Computed values

- monoclinic KFePuS3 [P2_1/m, #11]: r2SCAN+rVV10 ΔEf -1.47 eV per atom
- hexagonal CaAlGe [P-6m2, #187]: DFT-r2SCAN ΔEf -0.54 eV per atom
- monoclinic PbO2 [C2/m, #12]: DFT-r2SCAN ΔEf -0.92 eV per atom; vs observed: PbO2 (rutile, P42/mnm): formation enthalpy = -277 kJ/mol (298 K)
- tetragonal K2CaI2Cl2 [I4/mmm, #139]: r2SCAN+rVV10 ΔEf -2.15 eV per atom
- rhombohedral Ag6PaCl12 [R-3, #148]: r2SCAN+rVV10 ΔEf -1.11 eV per atom
- CuNb2Te4 [C2/m]: DFT-r2SCAN ΔEf -0.40 eV per atom
- orthorhombic LaSc2Ga4 [Immm, #71]: DFT-r2SCAN ΔEf -0.70 eV per atom
- Fe(HF2)F2 [C2/c]: r2SCAN+U+rVV10 ΔEf -2.24 eV per atom